DFT results

According to DFT-PBEsol, MoWPt4 (C2/m, monoclinic) has a volume of 15 Å^3/atom. At the hybrid DFT (HSE06) level, a neutral Ir vacancy in BaIr (P63/mmc, hexagonal) (32-atom cell) (remark: doubtful) shows a D(E) averaged from about 0.4 eV below to about 0.4 eV above E_F of 0.530 states/eV per atom. At the hybrid DFT (HSE06) level, the (10-10) surface of Al3As2Sb (P63mc) (3.6 Å film) shows a calculated direct band gap of 2.499 eV. At the HSE12s level, a (100)-oriented surface of Cd3Zn2S5 (Imm2, orthorhombic) (7.9 Å film) shows a calculated direct band gap of 3.006 eV.